DFT results

- UPd2Ga3 (P6/mmm, No. 191): PBEsol+D3(BJ) (remark: not the ground state) net moment 0.37 μB/atom
- Fe2Ni9Pb (P4/mmm, No. 123): rVV10 net moment 0.87 μB/atom
- Co4Ga (I4/m, No. 87), FM: HSE06 net moment 1.32 μB/atom
- TiV2NbO8 (P2/m, No. 10): r2SCAN+SOC net moment 0.25 μB/atom
- Fe7Pt2Co5 (P4/mmm, No. 123), pressure: 12 GPa: r²SCAN net moment 2.12 μB/atom
- LaEuAg2Cu2Ge4 (C222, No. 21): HSEsol net moment 0.70 μB/atom
- Y2Co5P2 (P4/mmm, No. 123): MS-PBEl net moment 0.12 μB/atom
- beta-O (R-3m, No. 166), pressure: 1.5 GPa: r2SCAN+D3(BJ)+SOC net moment 1.00 μB/atom
- DyPdCu3Au (R3m, No. 160): PBEsol net moment 0.79 μB/atom
- SrNi2O6 (P-31m, No. 162), keeping the SrPt2O6 lattice: r²SCAN net moment 0.22 μB/atom
- rhombohedral BiFeO3, shear strain of +5.4% between the [0001] and [11-20] directions: PBEsol net moment 0.00 μB/atom; vs experiment: BiFeO3 (perovskite): saturation moment per atom = 0.01 μB (in a saturating field, 5 K, weak ferromagnetism of canted antiferromagnet, epitaxial film, SQUID magnetometry)
- C4H12CuN2O4 (P2_1/c, No. 14), pressure: 0.5 GPa: r2SCAN+D3(BJ) net moment 0.04 μB/atom
- CoCu5 (C2/m, No. 12), keeping the CoNi5 lattice: OFR2 net moment 0.24 μB/atom
- Mn2Ir5Rh5 (Pmmm, No. 47), shear strain of +4.5% between the [010] and [100] directions: vdW-DF-C09 net moment 0.32 μB/atom
- Sc5Co4Ga (P4/mmm, No. 123), ε_[100] = +1.6%, uniaxial: r²SCAN net moment 0.16 μB/atom
- Ti2MnCoSb2 (R3m): PBEsol net moment 0.33 μB/atom
- Heusler MnPd2Sn: HSE06 net moment 1.14 μB/atom; vs experiment: saturation moment per atom = 1.05 μB (ground state)
- Co2NiGa (P4/mmm, No. 123): PBEsol net moment 0.73 μB/atom
- RaVF6 (R-3m, No. 166): PBEsol+SOC net moment 0.12 μB/atom
- Ta2MnCuPt12 (I4/mmm, No. 139), +1% biaxial strain in (001), no Poisson relaxation: r²SCAN net moment 0.31 μB/atom
- Sr2RuFeO6 (C2/m), +0.5% uniaxial strain along [100]: PBEsol net moment 0.58 μB/atom
- CrTl (Fd-3m): WC net moment 0.00 μB/atom
- FePt2Cd (P4/mmm, No. 123): r²SCAN net moment 1.00 μB/atom
- SrCrO2 (P4/mmm, No. 123): PBEsol+SOC net moment 0.00 μB/atom